Within ωB97X-D3(BJ), the post-reactive complex for RuO(CH₃)₂F₂ + Al(CH₃)₃ → RuO(CH₃)₃F + Al(CH₃)₂F (ligand exchange, gas phase) (multiplicity = 1) is found to have a S − ΣS(free reactants) at 298 K, 1 bar of -188.7 J/(mol K), a d(F–Al) of the additional bond between the reactants of 1.82 angstrom, a Mayer bond order of the extra fluorine–aluminum bond connecting the two reactant fragments of 0.56 and a net charge of the first reactant fragment from Hirshfeld population analysis of -0.03 e. Within ωB97X-D3(BJ), the reactant complex of the gas-phase abstraction ScCp2Cl + H → ScCp2 + HCl (spin-1/2 state) is found to have a S − ΣS(free reactants) at 298 K, 1 bar of -99.5 J/(mol K), a d(Sc–H) of the additional bond between the reactants of 2.03 angstrom, a Mayer bond order of the extra scandium–hydrogen bond connecting the two reactant fragments of 0.43, a net charge of the first reactant fragment from Hirshfeld population analysis of 0.00 e and a summed atomic spin populations Σρ_spin of the reactant 1 fragment of 0.56. the reactant complex of the gas-phase protolysis Ir(CH2CHCHCH2)Cp + HCOOH → Ir(CH2CHCHCH2)(HCOO) + CpH (multiplicity = 1) was studied in ωB97X-D3(BJ), where its S − ΣS(free reactants) at 298 K, 1 bar equals -153.0 J/(mol K) and its net charge of the first reactant fragment from Hirshfeld population analysis equals 0.08 e. the product complex of the gas-phase protolysis Ru(Me-amd)2(CO)2 + HCOOH → Ru(Me-amd)(HCOO)(CO)2 + HMe-amd (singlet; HMe-amd: N,N'-dimethylacetamidine, Me-amd: N,N'-dimethylacetamidinate) was studied in ωB97X-D3(BJ), where its S − ΣS(free reactants) at 298 K, 1 bar equals -198.3 J/(mol K) and its net charge of the first reactant fragment from Hirshfeld population analysis equals 0.31 e. Within ωB97X-D3(BJ), a ligand-exchange intermediate for MoBr₄(g) + BCl₃(g) → MoBr₃Cl(g) + BBrCl₂(g) (triplet state, old and new bonds both present) is found to have a S − ΣS(free reactants) at 298 K, 1 bar of -140.5 J/(mol K), a net charge of the first reactant fragment from Hirshfeld population analysis of 0.11 e and a summed atomic spin populations Σρ_spin of the reactant 1 fragment of 1.95. the reactant complex of the gas-phase ligand exchange GaH(C2H5)2 + AlH3 → GaH2(C2H5) + AlH2(C2H5) (singlet) was studied in ωB97X-D3(BJ), where its S − ΣS(free reactants) at 298 K, 1 bar equals -166.4 J/(mol K), its d(Ga–Al) of the additional bond between the reactants equals 2.60 angstrom, its Mayer bond order of the extra gallium–aluminum bond connecting the two reactant fragments equals 0.34, its d(H–Al) of the additional bond between the reactants equals 1.73 angstrom, its Mayer bond order of the extra hydrogen–aluminum bond connecting the two reactant fragments equals 0.53 and its net charge of the first reactant fragment from Hirshfeld population analysis equals 0.07 e. the product complex of the gas-phase reaction Si(CH3)3(NHSi(CH3)3) + Si(NH2)(OSiH3)3 → Si(CH3)3(NH2) + Si(CH3)3(NHSi(OSiH3)3) (singlet; second reactant: a molecular model of an amino group on oxide; surface modeled: silicon oxynitride) was studied in ωB97X-D3(BJ), where its S − ΣS(free reactants) at 298 K, 1 bar equals -195.6 J/(mol K) and its net charge of the first reactant fragment from Hirshfeld population analysis equals 0.06 e. the product complex of the gas-phase ligand exchange CoCl2 + Al(N(CH3)2)3 → Co(N(CH3)2)Cl + Al(N(CH3)2)2Cl (quartet state) was studied in ωB97X-D3(BJ), where its S − ΣS(free reactants) at 298 K, 1 bar equals -170.8 J/(mol K), its d(Co–N) of the additional bond between the reactants equals 2.00 angstrom, its Mayer bond order of the extra cobalt–nitrogen bond connecting the two reactant fragments equals 0.58, its net charge of the first reactant fragment from Hirshfeld population analysis equals -0.20 e and its summed atomic spin populations Σρ_spin of the reactant 1 fragment equals 2.75. Within ωB97X-D3(BJ), the product complex of the gas-phase protolysis NiCl2 + HI → NiClI + HCl (triplet) is found to have a S − ΣS(free reactants) at 298 K, 1 bar of -105.4 J/(mol K), a net charge of the first reactant fragment from Hirshfeld population analysis of 0.05 e and a summed atomic spin populations Σρ_spin of the reactant 1 fragment of 1.83. the product complex for the gas-phase protonolysis reaction RhCl₂I + HI → RhClI₂ + HCl (triplet electronic state) was studied in ωB97X-D3(BJ), where its S − ΣS(free reactants) at 298 K, 1 bar equals -133.5 J/(mol K), its net charge of the first reactant fragment from Hirshfeld population analysis equals 0.01 e and its summed atomic spin populations Σρ_spin of the reactant 1 fragment equals 1.78. the reactant complex of the gas-phase reaction Mo(N(CH3)2)4 + C6H5OH → Mo(OC6H5)(N(CH3)2)3 + HN(CH3)2 (singlet; second reactant: a molecular model of a phenolic hydroxyl; surface modeled: an oxidised carbon mask, or a resist) was studied in ωB97X-D3(BJ), where its S − ΣS(free reactants) at 298 K, 1 bar equals -163.0 J/(mol K) and its net charge of the first reactant fragment from Hirshfeld population analysis equals 0.09 e. the reactant complex of the gas-phase abstraction Cu(acac)2 + Cl → Cu(CH3C(O)CHC(CH2)O)(acac) + HCl (triplet; acac: acetylacetonate) was studied in ωB97X-D3(BJ), where its S − ΣS(free reactants) at 298 K, 1 bar equals -113.6 J/(mol K), its d(Cu–Cl) of the additional bond between the reactants equals 2.73 angstrom, its Mayer bond order of the extra copper–chlorine bond connecting the two reactant fragments equals 0.20, its d(C–Cl) of the additional bond between the reactants equals 2.46 angstrom, its Mayer bond order of the extra carbon–chlorine bond connecting the two reactant fragments equals 0.44 and its net charge of the first reactant fragment from Hirshfeld population analysis equals 0.30 e. Within ωB97X-D3(BJ), the reactant complex of the gas-phase abstraction MoCp2Cl2 + SiH3 → MoCp2Cl + SiH3Cl (spin-1/2 state) is found to have a S − ΣS(free reactants) at 298 K, 1 bar of -136.7 J/(mol K), a net charge of the first reactant fragment from Hirshfeld population analysis of 0.15 e and a summed atomic spin populations Σρ_spin of the reactant 1 fragment of 0.10. Within ωB97X-D3(BJ), the product complex of the gas-phase protolysis Ir(MeCp)(cod) + N2H4 → Ir(NH2NH)(cod) + MeCpH (singlet; MeCpH: 1-methylcyclopentadiene, cod: 1,5-cyclooctadiene) is found to have a S − ΣS(free reactants) at 298 K, 1 bar of -194.0 J/(mol K) and a net charge of the first reactant fragment from Hirshfeld population analysis of -0.06 e. an intermediate of the gas-phase ligand exchange Ta((CH3)3CN)(N(CH3)2)3 + BCl3 → Ta((CH3)3CN)(N(CH3)2)2Cl + BCl2N(CH3)2 (singlet, with both the reactant and the product bonds) was studied in ωB97X-D3(BJ), where its S − ΣS(free reactants) at 298 K, 1 bar equals -204.5 J/(mol K), its d(Ta–Cl) of the additional bond between the reactants equals 2.87 angstrom, its Mayer bond order of the extra tantalum–chlorine bond connecting the two reactant fragments equals 0.30 and its net charge of the first reactant fragment from Hirshfeld population analysis equals 0.13 e. Within ωB97X-D3(BJ), the product complex of the gas-phase ligand exchange Cu(iPr-amd) + AlI3 → CuI + Al(iPr-amd)I2 (singlet; iPr-amd: N,N'-diisopropylacetamidinate) is found to have a S − ΣS(free reactants) at 298 K, 1 bar of -185.6 J/(mol K), a d(Cu–I) of the additional bond between the reactants of 2.48 angstrom, a Mayer bond order of the extra copper–iodine bond connecting the two reactant fragments of 0.68, a d(C–Al) of the additional bond between the reactants of 2.29 angstrom, a Mayer bond order of the extra carbon–aluminum bond connecting the two reactant fragments of 0.14 and a net charge of the first reactant fragment from Hirshfeld population analysis of 0.28 e. Within ωB97X-D3(BJ), the AlH(CH₃)₂···Br pre-reaction complex for gas-phase abstraction leading to Al(CH₃)₂ + HBr (spin-1/2 state) is found to have a S − ΣS(free reactants) at 298 K, 1 bar of -98.9 J/(mol K), a d(Al–Br) of the additional bond between the reactants of 2.28 angstrom, a Mayer bond order of the extra aluminum–bromine bond connecting the two reactant fragments of 1.07, a net charge of the first reactant fragment from Hirshfeld population analysis of 0.24 e and a summed atomic spin populations Σρ_spin of the reactant 1 fragment of 0.96. Within ωB97X-D3(BJ), the association complex formed by RhF₆ and Zn(C₂H₅)₂ in the gas phase before they exchange ligands to yield Rh(C₂H₅)F₅ and Zn(C₂H₅)F (quartet state) is found to have a S − ΣS(free reactants) at 298 K, 1 bar of -117.4 J/(mol K), a F···Zn separation in the shorter of the additional bonds joining the reactants of 2.00 angstrom, a Mayer bond order of the shorter additional F-Zn bond between the two reactants of 0.37, a F–Zn bond length for the longer additional bond between the two reactants of 2.01 angstrom, a Mayer bond order of the longer additional F-Zn bond between the two reactants of 0.37 and a net charge of the first reactant fragment from Hirshfeld population analysis of -0.95 e. the association complex formed by ReF₆ and AlH(CH₃)₂ in the gas phase before they exchange ligands to yield ReHF₅ and Al(CH₃)₂F (spin-1/2 state) was studied in ωB97X-D3(BJ), where its S − ΣS(free reactants) at 298 K, 1 bar equals -147.3 J/(mol K), its net charge of the first reactant fragment from Hirshfeld population analysis equals 0.22 e and its summed atomic spin populations Σρ_spin of the reactant 1 fragment equals 1.00. a ligand-exchange intermediate for MoH(O)₂Br(g) + AlH₃(g) → MoH₂(O)₂(g) + AlH₂Br(g) (singlet spin state, its reacting bonds limited to the old molybdenum–bromine and the new molybdenum–hydrogen) was studied in ωB97X-D3(BJ), where its S − ΣS(free reactants) at 298 K, 1 bar equals -129.5 J/(mol K), its d(O–Al) of the additional bond between the reactants equals 1.71 angstrom, its Mayer bond order of the extra oxygen–aluminum bond connecting the two reactant fragments equals 1.01 and its net charge of the first reactant fragment from Hirshfeld population analysis equals -0.25 e. the post-reactive complex for WH(O)₂Cl + AlH₃ → WH₂(O)₂ + AlH₂Cl (ligand exchange, gas phase) (multiplicity = 1) was studied in ωB97X-D3(BJ), where its S − ΣS(free reactants) at 298 K, 1 bar equals -152.2 J/(mol K), its d(O–Al) of the additional bond between the reactants equals 1.81 angstrom, its Mayer bond order of the extra oxygen–aluminum bond connecting the two reactant fragments equals 0.79 and its net charge of the first reactant fragment from Hirshfeld population analysis equals -0.04 e. the initial complex formed between NbCl₄F and HF in the gas phase before protolytic cleavage to NbCl₃F₂ and HCl (multiplicity = 1) was studied in ωB97X-D3(BJ), where its S − ΣS(free reactants) at 298 K, 1 bar equals -115.8 J/(mol K) and its net charge of the first reactant fragment from Hirshfeld population analysis equals -0.12 e. the reactant complex of the gas-phase protolysis TaH3Cp2 + HCOOH → TaH2(HCOO)Cp2 + H2 (multiplicity = 1) was studied in ωB97X-D3(BJ), where its S − ΣS(free reactants) at 298 K, 1 bar equals -153.5 J/(mol K) and its net charge of the first reactant fragment from Hirshfeld population analysis equals 0.06 e. the product complex of the gas-phase protolysis TaCp(CO)4 + HI → TaI(CO)4 + CpH (multiplicity = 1) was studied in ωB97X-D3(BJ), where its S − ΣS(free reactants) at 298 K, 1 bar equals -153.3 J/(mol K) and its net charge of the first reactant fragment from Hirshfeld population analysis equals 0.20 e. Within ωB97X-D3(BJ), the reactant-complex minimum on the gas-phase potential energy surface for the oxidative addition Pt(PF₃)₃ + CH₃CH₂I → Pt(C₂H₅)I(PF₃)₃ (multiplicity = 1) is found to have a S − ΣS(free reactants) at 298 K, 1 bar of -165.8 J/(mol K) and a net charge of the first reactant fragment from Hirshfeld population analysis of -0.17 e. an intermediate of the gas-phase ligand exchange Ga(CH3)3 + Al(N(CH3)2)3 → Ga(N(CH3)2)(CH3)2 + Al(N(CH3)2)2(CH3) (singlet, with both the reactant and the product bonds) was studied in ωB97X-D3(BJ), where its S − ΣS(free reactants) at 298 K, 1 bar equals -195.8 J/(mol K) and its net charge of the first reactant fragment from Hirshfeld population analysis equals 0.03 e. Within ωB97X-D3(BJ), the reactant complex of the gas-phase ligand exchange Ga(C2H5)F2 + Zn(C2H5)2 → Ga(C2H5)2F + Zn(C2H5)F (singlet) is found to have a S − ΣS(free reactants) at 298 K, 1 bar of -182.5 J/(mol K), a d(Ga–C) of the additional bond between the reactants of 2.60 angstrom, a Mayer bond order of the extra gallium–carbon bond connecting the two reactant fragments of 0.17 and a net charge of the first reactant fragment from Hirshfeld population analysis of -0.02 e. the entrance-channel complex of the protolysis RhF₆(g) + CH₃CH(CH₃)OH(g) → Rh(CH₃CH(CH₃)O)F₅(g) + HF(g) (quartet state) was studied in ωB97X-D3(BJ), where its S − ΣS(free reactants) at 298 K, 1 bar equals -135.8 J/(mol K), its net charge of the first reactant fragment from Hirshfeld population analysis equals -0.48 e and its summed atomic spin populations Σρ_spin of the reactant 1 fragment equals 2.00. Within ωB97X-D3(BJ), the association complex formed by TiH₂I₂ and AlH₃ in the gas phase before they exchange ligands to yield TiH₃I and AlH₂I (multiplicity = 1) is found to have a S − ΣS(free reactants) at 298 K, 1 bar of -157.8 J/(mol K), a d(Ti–Al) of the additional bond between the reactants of 2.45 angstrom, a Mayer bond order of the extra titanium–aluminum bond connecting the two reactant fragments of 0.65, a d(Ti–H) of the additional bond between the reactants of 1.92 angstrom, a Mayer bond order of the extra titanium–hydrogen bond connecting the two reactant fragments of 0.35 and a d(H–Al) of the additional bond between the reactants of 1.66 angstrom. an intermediate of the gas-phase ligand exchange YCp3 + AlCl3 → YCp2Cl + AlCpCl2 (singlet, with both the reactant and the product bonds) was studied in ωB97X-D3(BJ), where its S − ΣS(free reactants) at 298 K, 1 bar equals -166.5 J/(mol K) and its net charge of the first reactant fragment from Hirshfeld population analysis equals 0.21 e. Within ωB97X-D3(BJ), the reactant complex of the gas-phase oxidative addition Ir(C2H4)(acac) + CH3CH2I → Ir(C2H4)(C2H5)(acac)I (singlet; acac: acetylacetonate) is found to have a S − ΣS(free reactants) at 298 K, 1 bar of -175.7 J/(mol K) and a net charge of the first reactant fragment from Hirshfeld population analysis of -0.26 e. the association complex formed by WBr₅ and Al(CH₃)₃ in the gas phase before they exchange ligands to yield W(CH₃)Br₄ and Al(CH₃)₂Br (spin-1/2 state) was studied in ωB97X-D3(BJ), where its S − ΣS(free reactants) at 298 K, 1 bar equals -164.4 J/(mol K), its net charge of the first reactant fragment from Hirshfeld population analysis equals 0.29 e and its summed atomic spin populations Σρ_spin of the reactant 1 fragment equals 0.99.